Calculated properties

SrCaBi<sub>2</sub>B<sub>2</sub>S<sub>8</sub> [Cm]; PBEsol (remark: doubtful: the cell and its end members may not have kept one structure); mixing enthalpy with respect to C2/m SrBiBS<sub>4</sub> and C2/m CaBiBS<sub>4</sub> 6.826 meV per atom